Calculated properties

formula	symmetry	observed	functional	result
W2B3	Imm2	-	r²SCAN	elastic constant (C44) 224 GPa; elastic constant (C55) 255 GPa; elastic constant (C66) 277 GPa
C18H12O14Y2	P-1	-	r2SCAN+rVV10	elastic constant (C45) -3.4 GPa; elastic constant (C46) 0.2 GPa; elastic constant (C56) -1.3 GPa
Tl2Pt	I4/mcm	-	r²SCAN	elastic constant (C11) 101 GPa; elastic constant (C12) 62.0 GPa; elastic constant (C13) 51.9 GPa; elastic constant (C33) 144 GPa; elastic constant (C44) 16.2 GPa; elastic constant (C66) 25.8 GPa
K2ScP2S7	P-1	-	r2SCAN+rVV10	elastic constant (C11) 57.5 GPa; elastic constant (C12) 15.9 GPa; elastic constant (C13) 12.6 GPa; elastic constant (C22) 40.2 GPa; elastic constant (C23) 10.4 GPa; elastic constant (C33) 53.4 GPa
AgCu4Sr	Cmmm	-	r²SCAN	elastic constant (C44) 23.0 GPa; elastic constant (C55) 47.9 GPa; elastic constant (C66) 26.2 GPa
Fe8MgSc3	R3m	-	r²SCAN	elastic constant (C11) 208 GPa; elastic constant (C12) 72.5 GPa; elastic constant (C13) 62.5 GPa; elastic constant (C33) 215 GPa; elastic constant (C44) 56.1 GPa; elastic constant (C14) -13.7 GPa
CuPtZr	I4mm	-	r²SCAN	elastic constant (C11) 214 GPa; elastic constant (C12) 150 GPa; elastic constant (C13) 121 GPa; elastic constant (C33) 321 GPa; elastic constant (C44) 55.3 GPa; elastic constant (C66) 106 GPa
Rh5Zr4Mg	P4/mmm	-	r²SCAN	elastic constant (C11) 176 GPa; elastic constant (C12) 156 GPa; elastic constant (C13) 138 GPa; elastic constant (C33) 193 GPa; elastic constant (C44) 45.5 GPa; elastic constant (C66) 58.7 GPa
SnAu	Pnma	-	r²SCAN	elastic constant (C44) 22.1 GPa; elastic constant (C55) 17.6 GPa; elastic constant (C66) 25.8 GPa
Pt5S4	P21/c	-	r²SCAN	elastic constant (C44) 73.7 GPa; elastic constant (C55) 49.7 GPa; elastic constant (C66) 123 GPa; elastic constant (C15) 2.1 GPa; elastic constant (C25) 5.4 GPa; elastic constant (C35) 2.2 GPa
Yb(IO3)3·2H2O	P-1	-	r2SCAN+rVV10	elastic constant (C45) -3.6 GPa; elastic constant (C46) -3.6 GPa; elastic constant (C56) 1.4 GPa
Mo2HoKO8	Pbcn	-	r²SCAN	elastic constant (C11) 111 GPa; elastic constant (C12) 21.7 GPa; elastic constant (C13) 28.8 GPa; elastic constant (C22) 34.7 GPa; elastic constant (C23) 25.0 GPa; elastic constant (C33) 73.9 GPa
Ga2CuMgSc4	R-3m	-	r²SCAN	elastic constant (C11) 155 GPa; elastic constant (C12) 53.9 GPa; elastic constant (C13) 29.9 GPa; elastic constant (C33) 178 GPa; elastic constant (C44) 40.4 GPa; elastic constant (C14) -15.0 GPa
trimagnesium diantimonide	C2/m	-	r2SCAN+rVV10	elastic constant (C44) 9.5 GPa; elastic constant (C55) 27.4 GPa; elastic constant (C66) 18.4 GPa; elastic constant (C15) 4.1 GPa; elastic constant (C25) 4.3 GPa; elastic constant (C35) 0.7 GPa
PtNi3Si4	P2_1/m	-	r²SCAN	elastic constant (C11) 298 GPa; elastic constant (C12) 160 GPa; elastic constant (C13) 111 GPa; elastic constant (C22) 254 GPa; elastic constant (C23) 149 GPa; elastic constant (C33) 264 GPa
Tb4N2Se3	C2/m	-	r²SCAN	elastic constant (C46) -8.6 GPa
AgV2Te4	I41/amd	-	r2SCAN+rVV10	elastic constant (C11) 68.4 GPa; elastic constant (C12) 46.8 GPa; elastic constant (C13) 52.5 GPa; elastic constant (C33) 89.1 GPa; elastic constant (C44) 16.1 GPa; elastic constant (C66) 4.0 GPa
C13H16Br2Zr	P-1	-	r2SCAN+rVV10	elastic constant (C11) 16.9 GPa; elastic constant (C12) 6.8 GPa; elastic constant (C13) 7.4 GPa; elastic constant (C22) 17.7 GPa; elastic constant (C23) 8.1 GPa; elastic constant (C33) 16.0 GPa
AgRuScY	P4mm	-	r²SCAN	elastic constant (C11) 180 GPa; elastic constant (C12) 55.4 GPa; elastic constant (C13) 68.7 GPa; elastic constant (C33) 121 GPa; elastic constant (C44) 39.7 GPa; elastic constant (C66) 29.6 GPa
LiYF4	I41/a	C11 121 GPa (tetragonal, single crystal, 298 K), C12 60.9 GPa (tetragonal, single crystal, 298 K), C13 52.6 GPa (tetragonal, single crystal, 298 K), C33 156 GPa (tetragonal, single crystal, 298 K), C44 40.9 GPa (single crystal), C66 17.7 GPa (single crystal)	r²SCAN	elastic constant (C11) 126 GPa; elastic constant (C12) 57.2 GPa; elastic constant (C13) 64.9 GPa; elastic constant (C33) 171 GPa; elastic constant (C44) 40.9 GPa; elastic constant (C66) 23.5 GPa
PtCaSi	P2_1/c	-	r²SCAN	elastic constant (C46) -1.8 GPa
Bi4ScYLa2	P2/m	-	r2SCAN+rVV10	elastic constant (C11) 98.0 GPa; elastic constant (C12) 30.2 GPa; elastic constant (C13) 43.2 GPa; elastic constant (C22) 99.0 GPa; elastic constant (C23) 43.4 GPa; elastic constant (C33) 85.4 GPa
LaBiO3	C2/c	-	r²SCAN	elastic constant (C44) 22.8 GPa; elastic constant (C55) 29.9 GPa; elastic constant (C66) 14.3 GPa; elastic constant (C15) 3.7 GPa; elastic constant (C25) 7.6 GPa; elastic constant (C35) -2.6 GPa
ScGeMoO6	P42nm	-	r2SCAN+U	elastic constant (C11) 313 GPa; elastic constant (C12) 197 GPa; elastic constant (C13) 163 GPa; elastic constant (C33) 430 GPa; elastic constant (C44) 111 GPa; elastic constant (C66) 218 GPa